monoclinic VP₄ (space group C2/c, #15), (001)-oriented surface, thickness t = 5.4 Å
functional: r²SCAN
calculated band gap: 0.0 eV

Zr3GaN (space group Cmcm)
functional: HSE
calculated band gap: 0.0 eV